r²SCAN gives a (100) thin film of CaCo2P2 (film thickness ~8 Å, plane indexed on the ordered lattice, Mg replacing the outermost Ca atoms) a density of states within about 0.2 eV of the Fermi energy of 0.735 states/eV per atom.